Compound, Symmetry, Case, Theory, Calculated smallest direct gap [eV]
rhombohedral PtBaF6, "R-3m, #166", -, LDA+SOC, 2.303
HfS2, R-3m, -, HSE06 hybrid DFT, 2.958
monoclinic Ag2ScYSr2Se6, "Cm, #8", -, HISS+SOC, 1.720
orthorhombic MgCa3F8, "Immm, #71", constrained to the MgCd3F8 lattice, HSE06 hybrid DFT, 9.070